{"formula": "foordite SnNb2O6", "case": "Va_{Sn} migration, ion charge: 2, path: the easiest", "xc": "HSE06 on a learned potential's paths", "E_mig [eV]": 1.26}
{"formula": "CaF2", "sg": "Fm-3m", "case": "In migration by the interstitial mechanism, fluorite-type, charge +1", "xc": "r²SCAN", "remark": "r2SCAN's barrier changed by -0.34 eV from the smaller supercell to the larger, so it may not be converged in the cell's size", "migration barrier for 3D diffusion [eV]": 1.64}
{"formula": "tetragonal SnO2", "sg": "No. 136", "case": "diffusion of interstitial N, rutile, q=+3", "xc": "r²SCAN", "migration barrier along [0 0 1] [eV]": 0.62, "three-dimensional diffusion barrier (upper limit) [eV]": 0.91}
{"formula": "Ga2O3", "case": "Cr migration by the interstitial mechanism, β-phase, charge +3, unpaired electrons: 3", "xc": "r²SCAN", "remark": "In r2SCAN a form with the displaced host atom further from the guest, or the host further rearranged, lies up to 0.3 eV below the lowest compact form; By the program's test, r2SCAN's top is a crossing of two electronic states, and not a smooth saddle; this method missed its lab check", "migration barrier along [0 0 1] [eV]": 1.43}
{"formula": "hexagonal Ba4Nb2O9", "sg": "No. 176", "case": "Va_{Ba} migration, ion charge: 2, path: the easiest", "xc": "HSE06 on a learned potential's paths", "E_mig [eV]": 0.95}
{"formula": "GaSb", "case": "diffusion of interstitial Sn, zinc-blende, q=+2", "xc": "r²SCAN", "activation energy for 3D migration [eV]": 1.44}
{"formula": "orthorhombic NaGaCl4", "sg": "No. 19", "case": "Va_{Cl} migration, ion charge: -1, path: the easiest", "xc": "HSE06 on a learned potential's paths", "E_mig [eV]": 0.53}
{"formula": "AlN", "case": "Al-vacancy-assisted migration of Al-site Sc, wurtzite, q=-3", "xc": "RPA+ on HSE06's orbitals", "remark": "this method missed its lab check", "barrier height for (0 0 1) in-plane migration [eV]": 2.46}
{"formula": "orthorhombic HfO2", "sg": "No. 29", "case": "diffusion of interstitial H, polar orthorhombic, q=+1", "xc": "HSE06", "migration barrier along [0 0 1] [eV]": 0.83}
{"formula": "cubic BaTiO3", "sg": "Pm-3m", "case": "O migration by the vacancy mechanism, charge: -2, path: the easiest", "xc": "r2SCAN on a learned potential's paths", "E_mig [eV]": 0.65}
{"formula": "Cu2O", "case": "diffusion of interstitial N, cuprite, q=-1", "xc": "RPA+ on HSE06's orbitals", "remark": "At the lowest form the closed shell isn't the lowest electronic state; In HSE06 the form with 2 unpaired electrons is 0.26 eV lower, and its own barrier is 1.32 eV; this method missed its lab check", "activation energy for 3D migration [eV]": 1.33}
{"formula": "cubic AlAs", "sg": "No. 216", "case": "diffusion of interstitial Mg, zinc-blende, q=+2", "xc": "HSE06", "migration barrier for 3D diffusion [eV]": 1.04}
{"formula": "ZrO2", "case": "Ga migration by the interstitial mechanism, monoclinic, charge +3", "xc": "HSE06", "remark": "this method missed its lab check", "barrier height for (1 0 0) in-plane migration [eV]": 2.28}
{"formula": "BiScS3", "sg": "R3c", "case": "S migration by the vacancy mechanism, charge: -2, path: the easiest", "xc": "r2SCAN on a learned potential's paths", "E_mig [eV]": 0.48}
{"formula": "BN", "case": "diffusion of interstitial Cl, zinc-blende, q=+1", "xc": "RPA+ on r2SCAN's orbitals", "remark": "this method missed its lab check", "activation energy for 3D migration [eV]": 2.68}
{"formula": "Al2O3", "case": "Al-vacancy-assisted migration of Al-site Ga, corundum, q=-3", "xc": "RPA+ on HSE06's orbitals", "remark": "this method missed its lab check", "activation energy for 3D migration [eV]": 2.46}